When Si2CGe(11-20) surface [R3m, No. 160] (10.0 Å thick film) is calculated with DFT (LDA), the ⟨d_NN⟩ is 2.005 Å, the film thickness (nucleus to nucleus) is 10.12 Å and the minimum atomic pair distance r_min is 1.820 Å.